DFT results

HSE06 hybrid DFT predicts that a neutral missing Ge atom (site 1 of 7) in SnGe7Se8 [Pm] (32-atom supercell, elemental reference states) (remark: doubtful: it includes the strain energy of another functional's geometry) has a formation energy of 2.1 eV.
DFT (PBEsol) gives a neutral Hf interstitial in NiNbHfSi2 [C2/m] (30-atom supercell, elemental reference states) a formation energy of 4.8 eV.